Simulation summary

- CsCl-type CsBr (space group Pm-3m): r2SCAN+rVV10 computed least direct gap 5.29 eV; vs experiment: band gap 7.3 eV (CsCl type, mostly low-temperature values)
- KGeH3 (space group R3m): DFT-HSE06 computed least direct gap 3.85 eV
- ZrBrCl (space group P-3m1): r2SCAN+rVV10 computed least direct gap 1.41 eV
- AcAsO4 (space group I4_1/a): DFT-HSE06 computed least direct gap 5.99 eV